[MACE-MPA-0 (machine-learned potential)] Cu7Pb (I4/mmm): formation energy = 0.14 eV per atom
[TM] MnSn2 (P4/mmm) (remark: not the ground state): formation energy = 0.05 eV per atom [measured: MnSn2 (tetragonal, I4/mcm): formation enthalpy = -27.4 kJ/mol (298 K)]
[DFT-r2SCAN] Ge3SiV6Zr2 (C2) (remark: doubtful: it includes the strain energy of another functional's geometry): formation energy = -0.33 eV per atom
[DFT-HSE06] Ba2MgO6Rh (Fm-3m) (remark: not the ground state; doubtful: it includes the strain energy of another functional's geometry): formation energy = -1.98 eV per atom
[rVV10] Fe4IrPdGe2 (P-4m2) (remark: doubtful: it includes the strain energy of another functional's geometry): formation energy = 0.02 eV per atom
[PET-OMat-S (machine-learned potential)] Co2RuSi2 (R3m): formation energy = -0.35 eV per atom
[DFT-r2SCAN] Na2Ni3O4 (Immm): formation energy = -1.29 eV per atom
[optB88-vdW] Ge3Li4Sr (P4/mmm): formation energy = -0.41 eV per atom
[DFT-HSE06] CdK2SiTe4 (I-42m), I-42m order with 33% unlike pairs: formation energy = -0.64 eV per atom
[PET-OMat-S (machine-learned potential)] chalcopyrite As2CdSn: formation energy = -0.12 eV per atom [measured: formation enthalpy = -60.7 kJ/mol, or -0.157 eV/atom]
[MACE-MPA-0 (machine-learned potential)] NaVCoP2 (I-4m2): formation energy = -0.54 eV per atom
[DFT (LDA)] Cl4CuSr (I4/mcm) (remark: doubtful: it includes the strain energy of another functional's geometry): formation energy = -1.72 eV per atom